Calculated properties

With HSE06 ΔSCF on r2SCAN+rVV10 geometries, we obtain for a surface Zn atom (bonded to 3 O, and to F of the adsorbate; 1.0 Å below the adsorbate-free surface's top heavy atom; Zn-O 1.92 to 1.97 Å, Zn-adsorbate F 1.97 Å) beside the adsorbed product of the step WF5* → WF4* + F* (earlier: WF6 dissociates at its bond to F) on bare wurtzite ZnO(10-10) (coverage 0.75 per nm²) (remark: its lab check passed, but had no case like this; its calibration, in a metal, may not carry over; the product may have lower forms) a core-level Zn 2p3/2 binding energy (from the vacuum level of the adsorbate-free surface, calibrated to one measured line) of 1027.06 eV. Calculations on gaseous SnMe2(OH)2 (name: dihydroxodimethyltin) with G0W0@ωB97X-D3(BJ)//ωB97X-D3(BJ) yield a binding energy of occupied level 1 (counted from the highest, with levels of like energy grouped) of 10.6 eV.